First-principles data

1. tetragonal ZrVMoGa4 (space group I-4m2, no. 119): HSE06 atomic volume 15.6 Å^3/atom